Simulation summary

With PBEsol, we obtain for the neutral Nb self-interstitial in stibiocolumbite (SbNbO4) (48-atom supercell) a net magnetic moment of the simulation cell (spin only) of 1 Bohr magnetons and a highest spin magnetic moment among all atomic sites of 0.202 Bohr magnetons. Calculations on the neutral Se vacancy in Hf2S3Se (P3m1) (24-site supercell, all Δμ = 0 relative to the elemental phases) with r2SCAN+rVV10 (remark: doubtful: it includes the strain energy of another functional's geometry) yield an energy of formation of 1.86 eV. With PBE, we obtain for the Ge3Si (11-20) surface (R3m) (slab thickness 8.0 Å, H-passivated) an ionization energy of 4.53 eV. With MACE-MPA-0 (machine-learned potential), we obtain for the Ru2Al3 (001) surface (I4/mmm) (thickness t = 14.3 Å) a surface energy σ of 1.45 J m⁻². With HSE03, we obtain for M'-type DyTaO4 (remark: not the ground state) a total magnetic moment per atom of 0.83 μB per atom. With PET-OMat-S (machine-learned potential), we obtain for ZnCd3Te2Se2 (Cmm2) a V/N of 31.3 Å³/atom. With r2SCAN, we obtain for a Nb atom occupying a Mo lattice site in WMoGeSi3 (P4mm) (1 in every 4 substituted) a density of states within about 0.4 eV of the Fermi energy of 0.178 states/eV per atom. Calculations on the (110) surface of tetragonal LaVO4 (I41/amd) (5.3 Å film) with HSE06 yield an ionization energy of 8.15 eV. Calculations on FeCo2Pt3 (P4/mmm) with MACE-MPA-0 (machine-learned potential) yield a formation energy of -0.13 eV atom⁻¹. Calculations on Zr substituting for Hf in Hf2Ti3N5 (C2/m) (16.7% Zr) with PBEsol yield a unit-cell edge length a of 10.19 Å, a b-axis lattice constant of 3.076 Å, a cell parameter along the c axis of 7.500 Å, an average of the 6 shortest interatomic distances from the doping site of 2.220 Å and a lattice volume change on a per-atom basis of 0.290 %. With r2SCAN+rVV10, we obtain for Zn4Se3S (Pm-3m) a density of states within about 0.4 eV of the Fermi energy of 0.274 states/eV per atom. Calculations on neutral O at an interstitial site in Cd3ZnS3Se (Ima2) (32-atom supercell) with PBEsol yield a calculated largest gap near E_F of 0.832 eV and a calculated HOMO-LUMO gap of 0.832 eV. Calculations on Na2GeO3 (Cmc21) with r2SCAN yield a calculated VBM–CBM gap of 3.52 eV. With PBEsol, we obtain for the B4 MgS (10-10) surface (thickness t = 3.5 Å) a conduction band minimum below the vacuum level of 2.81 eV. Calculations on the NaAsF6 (001) surface (Fm-3m) (thickness t = 4.0 Å) with PBEsol+D3 yield an ionization energy of 9.32 eV. With r2SCANh, we obtain for K2GeAs2 (Ibam) a calculated largest gap near E_F of 1.673 eV and a calculated HOMO-LUMO gap of 1.673 eV. With r2SCAN, we obtain for SnGe2Si5C4 (Pm) a mean nearest-neighbour (NN) separation for germanium of 2.037 Å and a mean nearest-neighbour (NN) separation for tin of 2.396 Å. With PBE+D3(BJ), we obtain for a 2D slab of In2SSe (remark: doubtful) an ionization energy of 6.24 eV. Calculations on GeSi2N4 (I-42d) with HSE06 yield a calculated largest gap near E_F of 4.601 eV and a calculated HOMO-LUMO gap of 4.601 eV. Calculations on the Zn3S2Se (11-20) surface (P3m1) (thickness t = 3.9 Å) with PBE+D3(BJ) yield an ionization energy of 5.93 eV. With LAK, we obtain for Be4SeS3 (P-43m) a maximum zone-centre phonon frequency ω_max of the modelled cell of 666.3 cm^-1 and a mixing energy relative to BeSe and BeS in the F-43m structure of 14.32 meV/atom. With PBEsol, we obtain for the (100) surface of Cu2NiSn (Pmn21) (8.5 Å film) a density of states within about 0.2 eV of the Fermi energy of 0.487 states/eV per atom. Calculations on AlInGa2SbAs3 (Pm) with revPBE+D3(BJ) yield a V/N of 25.2 Å³/atom. With r2SCAN, we obtain for the wurtzite ZnS (10-10) surface (thickness t = 10.0 Å) a calculated VBM–CBM gap of 2.73 eV. Experimentally, bulk ZnS (2H, P63mc) has a band gap of 3.91 eV (2 K, gap at Gamma). With r2SCAN, we obtain for a neutral As vacancy (next to 1 Ga and 3 In) in InGa2As3 (Cm) (under +0.8% of biaxial strain in the (10-10) plane ({211} on the underlying cubic axes), 24-atom cell) (remark: doubtful: the moment doesn't fit the electron count, so bands are partly filled on this k-mesh) a calculated HOMO-LUMO gap of 0.000 eV. Calculations on the (010) surface of CdZn2SSe2 (Cm) (8.1 Å film) with LDA yield a calculated VBM–CBM gap of 1.62 eV. With PBE+D3(BJ), we obtain for Ga2TeSe (Cm) a V/N of 26.3 Å³/atom. With PET-MAD-S 1.6 (machine-learned potential), we obtain for NaLiGa2Te4 (I-4) a formation energy of -0.74 eV atom⁻¹. Calculations on BaCa2PbO (P4/mmm) with SevenNet-l3i5 (machine-learned potential) yield a polycrystalline shear modulus in the Voigt-Reuss-Hill approximation of 18.16 GPa, a modulus of elasticity (Hill average) of 46.30 GPa and a maximum zone-centre phonon frequency ω_max of the modelled cell of 242.4 cm^-1. With PET-MAD-S 1.6 (machine-learned potential), we obtain for PdPtSTe (Pmm2) a B_0 of 93 GPa. With r2SCAN, we obtain for the TiO2-II (010) surface (thickness t = 5.6 Å) an ionization energy of 7.68 eV. When TiO2 (phase not stated) is measured, the ionisation energy is 7.3 eV. With r2SCAN+rVV10, we obtain for the Fe3CoPdNi (010) surface (Amm2) (thickness t = 7.1 Å) an E_vac − E_F of 4.67 eV.